CuClI [C2/m, no. 12], 2D sheet, 1 layer by rev-vdW-DF2 (remark: doubtful) -> work function 5.88 eV
TaMg2N3 [C2/c, no. 15], (110) surface plane, 5.0 Å film by r2SCAN -> surface energy 1.55 J/m2
Zr4GeP2 [P2_1/m, no. 11], neutral hydrogen at an interstitial site, 28-atom cell by r2SCAN -> largest shift of a host atom 0.286 Å
MoNbTa2B4 [Amm2, no. 38], neutral hydrogen at an interstitial site, 24-atom cell by r2SCAN (remark: doubtful: two programs disagree under PBEsol) -> reflectance at 589 nm 53.51 %, extinction coefficient at 589 nm 3.130, extinction coefficient at 193 nm 2.389
AgCu2Ti3S8 [R-3m, no. 166] by HISS+SOC -> calculated band gap 0.00 eV
RuLaBa2O6 [R-3, no. 148], tantalum substitutional on barium, 1 in 6 by B3LYP (remark: doubtful) -> calculated widest gap near the Fermi level 1.313 eV, calculated gap between filled and empty levels 0.000 eV
GaFe4Ti5 [P4/mmm, no. 123] by HSE06 -> density of states within about 0.2 eV of the Fermi level 0.219 states/eV per atom
Zn2HgCd2S5 [Cm, no. 8], (010) surface plane, 7.9 Å film by LDA -> ionization energy 6.00 eV
Ca2Ir2In [P4/mbm] by PBEsol -> bulk modulus 91 GPa
RuIr5Ta2Si4 [I4/mmm, no. 139] by r2SCAN (remark: doubtful: the average over energy may be far from the value at the Fermi level itself, and can even change the other way) -> density of states within about 0.4 eV of the Fermi level 0.432 states/eV per atom
Bi3Mg2Sr4P [Cm, no. 8] by PBEsol -> bulk modulus 35 GPa
L12 Ni3Pt, rhenium substitutional on platinum, 1 in 8 by PBEsol -> density of states within about 0.4 eV of the Fermi level 1.613 states/eV per atom, spin polarisation near the Fermi level -26.99 %, net spin moment of the cell 10.47 μB, largest spin moment on one atom 0.474 μB